DFT results

When a neutral oxygen interstitial defect in TaAl<sub>2</sub> [Pnma] (24-site supercell, μ_Ta at the Ta-rich limit) is calculated with DFT (LDA) (remark: doubtful: it includes the strain energy of another functional's geometry), the formation energy E<sub>f</sub> is -3.02 eV.
We ran DFT-PBEsol on HfTiMnRh [P4mm] (remark: without LO-TO splitting) and found that its top zone-centre optical mode is 322 1/cm.
We ran DFT (LDA) on Nb<sub>5</sub>Te<sub>4</sub> [I4/m] and found that its D(E) averaged from about 0.4 eV below to about 0.4 eV above E<sub>F</sub> is 0.624 states/eV per atom.
When Ca3PdGe3 [Cmcm] is calculated with MS-B86bl, the D(E) averaged from about 0.4 eV below to about 0.4 eV above E<sub>F</sub> is 0.377 states/eV per atom.